Simulation summary

dissociation of adsorbed cyclo[CH₂CH₂CH₂CH₂CH₂CH₂CH₂CH₂] into cyclo[CH₂CH₂CH₂CH₂CH₂CH₂CH₂CH]* and H* on Rh(100) was studied in optB88-vdW//rev-vdW-DF2 (remark: the same calculation in rev-vdW-DF2 missed its lab check), where its E_TS − E_IS, with the adsorbed reactant as initial state equals 0.56 eV and its saddle-point energy with respect to the gaseous reactant equals -0.43 eV. Within HSE06 + transition-state theory with r²SCAN prefactors, Cl interstitial in 2:1:2 (In:Ga:Zn) amorphous In-Ga-Zn oxide (averaged across sites) (remark: a learned potential made the glass; not checked against measurements; a lower hop is often missed; one hop doesn't show how mobile it is) is found to have a log10 of the Cl hopping rate in s⁻¹ over the lowest barrier, charge state -1, at 100 °C of -5.0, a log10 of the Cl hopping rate in s⁻¹ over the lowest barrier, charge state -1, at 250 °C of 0.1 and a log10 of the Cl hopping rate in s⁻¹ over the lowest barrier, charge state -1, at 400 °C of 3.0. Within r²SCAN+rVV10//rev-vdW-DF2, the reaction TaHCp2* → TaH(Cp)* + (Cp)* on N-terminated ε-TaN(10-11) (remark: this method puts whole depositions too far uphill; an adsorbate's ring lies on the surface, and has nearly left its metal) is found to have a ΔE of reaction with adsorbates at infinite separation of -0.68 eV. Within r²SCAN+rVV10, the band of the twist of CH2 bonded to C and N (mixed with the rock of CH3 bonded to C; the lower in wavenumber of 2 such; one mode per cell) at the reacting site before the step O-H* + (O)2Hf(NEtMe)2* → (O)3Hf(NEtMe)* + HNEtMe (earlier: Hf(NEtMe)4 binds at O-H and loses NEtMe as HNEtMe, then the grafted group loses NEtMe as HNEtMe to another O-H) on SiO₂ (amorphous, surface OH: 4.1 nm⁻²) (lateral cell size 1.5 nm²) (remark: one small patch, and a learned potential made the glass) is found to have a participation of the named motion in the band of 74 %.